{"compound": "InGaZnO4", "space_group": "P2/m, #10", "system": "(O_i–H_i) defect complex, row-ordered Ga/Zn, charge state -1, C1 symmetry (close to Cs)", "method": "PBEsol at r2SCAN's lattice", "remark": "the defect has a further local mode, which wasn't calculated", "distance H···O (to the nearest acceptor that the defect's H faces) [Å]": 1.956, "bond length O-H (at the defect) [Å]": 0.976}
{"compound": "perovskite SrTiO3 with 3 Y for Sr and 3 Al for Ti in 8 formula units", "system": "one quasi-random cell, stress-free, space group P1, pseudocubic axes a ≤ b ≤ c", "method": "DFT-PBEsol", "remark": "the same calculation in r2SCAN+rVV10 missed its lab check; the cell is polar, so this may be a frozen ferroelectric's response; omits the quantum motion that keeps real SrTiO3 non-polar", "soft-mode frequency along a [cm-1]": 86, "soft-mode frequency along b [cm-1]": 47, "soft-mode frequency along c [cm-1]": 167, "soft-mode share of the ionic permittivity along a": 0.51, "soft-mode share of the ionic permittivity along b": 0.41, "soft-mode share of the ionic permittivity along c": 0.13}
{"compound": "surface reaction cyclo[CCHCHCHCH](ads) → cyclo[CCCHCHCH](ads) + H(ads) on Al3Sc(111) with mixed Al/Sc termination", "method": "rev-vdW-DF2", "remark": "not checked against measurements", "reaction energy (each species adsorbed separately) [eV]": -0.12}
{"compound": "bare ruthenium(0001)", "system": "reaction Al(iBu)3 → AlC4H9* + C4H9* + C4H9* (in which further bonds part too; Al(iBu)3 = triisobutylaluminium), in-plane cell area 1.57 nm², pressure of the gas 10 Pa", "method": "transition-state theory on optB88-vdW//r2SCAN+rVV10", "remark": "r2SCAN+rVV10 missed its lab check on sticking probabilities; an upper limit; no saddle was found; other bonds change too", "log10 of the net rate per site in s⁻¹, ignoring competing reactions (150 °C)": 4.3, "log10 of the net rate per site in s⁻¹, ignoring competing reactions (250 °C)": 4.2, "log10 of the net rate per site in s⁻¹, ignoring competing reactions (350 °C)": 4.2, "log10 of the net rate per site in s⁻¹, ignoring competing reactions (450 °C)": 4.1}
{"compound": "NiCl2(10-14) with one added NiCl2 unit", "system": "reaction Ni(CH3)2* → Ni(CH3)2(g) at the added Ni atom (originally bonded to 4 Cl), lateral cell area of 1.44 nm²", "method": "rev-vdW-DF2//r2SCAN+rVV10", "remark": "not checked against measurements; another spin state is close in energy", "desorption energy of the etch product [eV]": 1.83}
{"compound": "a-TiO2 with an OH site density of 4.1 sites/nm²", "system": "reaction O-H* + TiCl4 → O-TiCl3* + HCl at a full inhibitor layer of aniline (bound by aniline + OH* → C6H6N* + H2O; 2.7 per nm²), less one molecule per cell,, in-plane cell area 1.46 nm², pressure of the gas 10 Pa", "method": "transition-state theory on r2SCAN+rVV10", "remark": "not checked against measurements; one patch of a glass that a learned potential made; with estimated vibrations", "log10 of the net rate per site in s⁻¹, ignoring competing reactions (150 °C)": 1.1, "log10 of the net rate per site in s⁻¹, ignoring competing reactions (250 °C)": 3.5, "log10 of the net rate per site in s⁻¹, ignoring competing reactions (350 °C)": 4.1}
{"compound": "Si", "system": "point defect S_Si, defect charge +1, spin moment 1 μB, 1×10²⁰ defects per cm³, phonon-electron scattering not included", "method": "PBEsol (partly with r2SCAN force constants) + T-matrix and Boltzmann transport", "remark": "the same calculation in r2SCAN missed its lab check on dopants that give free carriers; leaves out scattering by the defect's spin or reorientation; from a small supercell, whose images affect the defect strongly", "reduction of the lattice thermal conductivity at 300 K [%]": 46, "added thermal resistivity at 300 K [m K/kW]": 6.4}
{"compound": "bare monoclinic HfO2(-111)", "system": "surface Hf atom (bonded to 6 O, and to P of the adsorbate; 1.1 Å below the adsorbate-free surface's top heavy atom) beside intact adsorbed PH3, coverage 0.76 per nm²", "method": "r2SCAN+rVV10", "shortest bond length Hf-O [Å]": 2.07, "longest bond length Hf-O [Å]": 2.29, "bond length Hf-P (to the adsorbate) [Å]": 2.83}
{"compound": "the reaction cyclo[CH2CH2CH2CHCH]* → cyclo[CH2CH2CHCHCH]* + H* on Sc/Si-terminated ScSi(010) (axes c < a < b)", "method": "harmonic transition-state theory on RPBE//rev-vdW-DF2", "remark": "the program warned about an electronic state", "log10 of the forward rate constant in s⁻¹ (200 °C)": 5.7, "log10 of the forward rate constant in s⁻¹ (300 °C)": 6.9, "log10 of the forward rate constant in s⁻¹ (400 °C)": 7.9, "log10 of the backward rate constant in s⁻¹ (300 °C, per site at unit coverages)": 3.6, "log10 of the reaction probability per collision from the gas (300 °C)": -10.8}
{"compound": "unsupported w-ZnO(10-10) film (P6_3mc, 2 cation layers)", "system": "no adsorbates", "method": "r2SCAN+rVV10", "remark": "not checked against measurements; the film left that phase as it relaxed, and what it became depends on the search", "spacing between cation layers 1 and 2 (counted from the surface, mean of both faces) [Å]": 2.646}
{"compound": "ZrO2", "space_group": "P42/nmc", "system": "Sc on Zr's site", "method": "DD-RSH-CAM", "distance from the Sc atom to its nearest neighbour, O (charge +1) [Å]": 2.01, "displacement of the Sc atom from the lattice site (charge +1) [Å]": 0.29, "distance from the Sc atom to its nearest neighbour, O (charge -1) [Å]": 2.08, "displacement of the Sc atom from the lattice site (charge -1) [Å]": 0.00}
{"compound": "thin melt-quenched Al2O3 film on hcp Ru(10-10)", "system": "overlayer of 49 atoms/nm², averaged over 2 samples, substrate cut with a first interlayer spacing of 0.78 Å, surface cell area 92 Å²", "method": "r2SCAN + Boltzmann transport", "remark": "this method missed its lab check; a learned potential made the layer", "diffuseness 1 - p of electron scattering (share of drift momentum lost, 0 if specular)": 0.809, "added resistivity times thickness per surface of a thick film (averaged over current directions) [μΩ cm nm]": 5.47, "added resistivity times thickness per surface of a thick film (current along [1-210]) [μΩ cm nm]": 7.11, "added resistivity times thickness per surface of a thick film (current along [0001]) [μΩ cm nm]": 3.82}
{"compound": "InP", "system": "point defect Pt_In, charge state -1, free-carrier scattering neglected, defect concentration 1 × 10²⁰ cm⁻³", "method": "HSE06 (partly with r2SCAN force constants) + T-matrix and Boltzmann transport", "remark": "the same calculation in r2SCAN missed its lab check on dopants that give free carriers; the defect's scattering is probably a little low; rough, as its electronic state depends on the k-points; the force constants are rough", "reduction of the lattice thermal conductivity at 300 K [%]": 71, "added thermal resistivity at 300 K [m K/kW]": 34}
{"compound": "SnNbS2", "space_group": "P63/mmc", "system": "r2SCAN structure", "method": "hybrid DFT (HSE06)", "product ρλ of resistivity and mean free path (constant mean free path, along a) [×10⁻¹⁶ Ω m²]": 18.9, "product ρλ of resistivity and mean free path (constant mean free path, along c) [×10⁻¹⁶ Ω m²]": 80.8, "product ρλ of resistivity and mean free path (constant mean free path, from the conductivity's mean over directions) [×10⁻¹⁶ Ω m²]": 25.4}
{"compound": "methylated amorphous SiO2 (a model of SiOCH), with 2.8 Si-CH3 and 1.4 OH per nm²", "system": "reaction O-H* + Si2H6 → O-SiH2(SiH3)* + H2, 1.45 nm² cell", "method": "HSE06-D3(BJ)//r2SCAN+rVV10", "remark": "not checked against measurements; one patch of a glass that a learned potential made; the slab may have a lower form", "reaction energy (from the separated reactants to the adsorbed products) [eV]": -1.13, "reaction energy (from the separated reactants to the separated products) [eV]": -1.07, "desorption energy of the gaseous product [eV]": 0.07}
{"compound": "bare NiSi (010) substrate (Pnma axes, b < a, c)", "system": "F atom (bonded to Si of the surface) of reacted CF2 (split into CF (on Ni and Si) and F (on Si)), adsorption density 0.89 nm⁻²", "method": "r2SCAN on r2SCAN+rVV10 geometries", "remark": "the thin slab distorts; the surface is metastable, as it has a lower form; other products may be lower", "Bader charge of F (ground state) [e]": -0.87, "Bader charge of F (with the core hole, counting its charge) [e]": -0.09, "adsorbate's gain of Bader electrons with the core hole (which overstates the charge transfer)": 0.24}
{"compound": "*CH3C + *O → *CH2C + *OH on Mo(110)", "method": "rev-vdW-DF2", "remark": "this method missed its lab check", "activation barrier from the separately adsorbed reactants [eV]": 1.58}
{"compound": "O dangling bond (backed by one Al) near the interface of amorphous Al2O3 on monolayer WSe2", "system": "1.2 angstroms inside the Al2O3 (amorphous) from interface 2", "method": "TASK", "remark": "one site in one model; shallow levels aren't counted; the defect moves or rebonds away from this site", "stable charge across the gap of monolayer WSe2 [e]": -1}
{"compound": "Br-atom loss on electron ionization of gaseous LaBr3 (products: LaBr2⁺ + Br + 2 e⁻)", "method": "CCSD(T)//ωB97X-D3(BJ)", "remark": "not checked against measurements", "thermochemical threshold energy at 0 K [eV]": 10.61}
{"compound": "gaseous MoMe(CO)3", "system": "name: tricarbonyl(methyl)molybdenum", "method": "ωB97M-V without VV10//ωB97X-D3(BJ)", "remark": "not checked against measurements", "mean static electronic polarizability [Å³]": 16.8}
{"compound": "W", "space_group": "Im-3m, #229", "system": "freestanding 2.92-nm-thick (110)-oriented thin film, 13-atomic-layer film with current flowing along [001] at 300 K", "method": "RPBE on rescaled r2SCAN geometries", "remark": "not checked against measurements", "ballistic conductance per width [G₀/nm]": 37.7, "ballistic conductance per cross-sectional area [×10¹⁵ S/m²]": 0.994, "ratio to the bulk's ballistic conductance per area": 1.10, "ratio to the bulk's conductivity (at the same constant relaxation time)": 0.965}
{"compound": "the gas-phase dissociation VMe → V + CH3", "method": "PBE0-D3(BJ)//ωB97X-D3(BJ)", "remark": "not checked against measurements; a ground state's spin is unsure", "bond dissociation energy at 0 K [eV]": 2.63}
{"compound": "substrate-free Hf0.5Zr0.5O2 film 8 cation layers thick, cut parallel to the (001) plane of the tetragonal P42/nmc crystal", "system": "indexed on a 3.6 × 3.6 × 5.2 Å cell, Hf and Zr in alternate planes, in-plane lattice relaxed, with areas as cut, bare", "method": "r2SCAN+rVV10", "remark": "not checked against measurements; the film left that phase as it relaxed, and what it became depends on the search", "effective coordination number in cation layer 1 (counted from the surface, mean of both faces)": 5.1, "effective coordination number in cation layer 2 (counted from the surface, mean of both faces)": 6.3, "effective coordination number in cation layer 3 (counted from the surface, mean of both faces)": 6.65, "effective coordination number in cation layer 4 (counted from the surface, mean of both faces)": 6.7}
{"compound": "CHF3/fluorinated β-Ga2O3(010) (F_t 2.9 nm⁻², F_br 8.7 nm⁻²)", "system": "adsorbed without dissociation, 0.73/nm²", "method": "ωB97M-V//r2SCAN+rVV10", "remark": "not checked against measurements; the surface is metastable, as it has a lower form", "adsorption energy (negative if bound) [eV]": -0.63}